According to r2SCAN+rVV10, the reaction Ca-O + HF → Ca-F + H-O of one molecule with one Ca-O bond in vitreous CaMgSi2O6 (at one 2.36 Å bond picked as typical, with the attacked Ca bonded to 6 O, and the leaving O to 1 Si, 1 Mg and 1 Ca at angles of 104° and 129° to the bond, at the transition state) (remark: a learned potential made the glass; other bonds change too; the attacked bond doesn't fully break) has a Bader charge of the attacked Ca of 1.63 e, a Bader charge of the leaving O of -1.54 e, a Bader charge of the molecule's F of -0.86 e and a Bader charge of the transferred H of 0.69 e.